DFT results

HISS predicts that the carbon interstitial (C_i) in the vicinity of the Al2O3–4H-SiC(0001) interface (1.7 Å into the amorphous Al2O3 from interface 2, the C face, (000-1), of 4H-SiC against Al2O3, bonded to 1 Al + 2 O at charge 0, bonded to 2 Al + 1 O at charge -4, Fermi level at the VBM of 4H-SiC, against graphite) (remark: one site in one model; includes a wider rearrangement of the stack; its rebonding leaves an atom further out short of a bond; involves a charge that breaks a bond of the interface's own; the defect moves or rebonds away from this site; not converged with the cell's size; not checked against measurements) has an E_f (q = -1) of 3.83 eV.
PBEsol ΔSCF on r2SCAN+rVV10 geometries predicts that a C atom (bonded to 3 H and In; C-In 2.24 Å; one of 2 alike) of intact adsorbed InMe3 on bare GaN(10-10) (coverage 1.01 per nm²) (remark: its lab check passed, but had no case like this; at best metastable, as a reacted form is lower) has a C 1s BE (vs. E_vac of the adsorbate-free surface, one-point calibration to experiment) of 288.26 eV.
DFT-r2SCAN predicts that C trapped at a vacancy of Ta in tantalum disilicide (space group P6222) (nearest neighbors of C: 4 Si) has a lowest of the three local vibrational mode energies of C (host atoms fixed) of 55 meV, an intermediate ħω of the three localized C modes in a rigid host lattice of 77 meV and a highest of the three localised-mode energies of carbon (frozen host) of 80 meV.
r2SCAN+rVV10 gives a free-standing (111) slab of polar orthorhombic (Pca21) ZrO2 with 6 cation layers (polar axis c, with 1 × (OH⁻ added on the positive face and H⁺ added on the negative face), doped with 1 Al for Zr and 1 interstitial H per 46 Å² cell, dopants in the outermost cation layer at the polarization's positive face) (remark: not checked against measurements; sensitive to the arrangement of H; the k-mesh can miss a band edge) an ionization potential (IP) on the positive-polarization side of 7.02 eV, an ionisation energy at the polarisation's negative face of 6.31 eV, a depth of the conduction band minimum below the vacuum level of the positive polar face of 2.76 eV, an EA of the negatively polarized surface of 2.04 eV and a calculated energy band gap (counting any surface states) of 4.27 eV.
PBE0-D3(BJ)//ωB97X-D3(BJ) gives gas-phase abstraction from SiBr4 by GeH3 to form SiBr3 and GeH3Br a ΔH of reaction at 298 K of 11.7 kJ mol⁻¹.
TASK gives missing Al atom with H added, near the boundary of amorphous Al2O3 on amorphous InGaZnO4 (1.8 Å into the a-Al2O3 from interface 1) (remark: one site in one model; one charge is only metastable; the glass itself may hold the carrier; the same calculation in HSE06 missed its lab check) a -1/-2 CTL referenced to the VBM of amorphous InGaZnO4 of 0.11 eV.
DFT-HSE06 predicts that C on O's site with added H near the interface of amorphous Al2O3 on amorphous InGa3Zn2O8 (1.0 Å into the amorphous InGa3Zn2O8 from interface 1) (remark: one site in one model; shallow levels aren't counted; the passivant doesn't stay bonded at the defect; includes a wider rearrangement of the stack; its depth differs with its charge) has a stable charge state across the a-InGa3Zn2O8 band gap of 7 e.
ωB97M-V//ωB97X-D3(BJ) predicts that the gas-phase dissociation V(NtBu)H3⁻ → VH3 + NtBu⁻ (remark: not checked against measurements; unsure, as CCSD(T) disagrees; the double hybrid and the other functionals disagree) has a ΔE of dissociation at 0 K of 5.42 eV.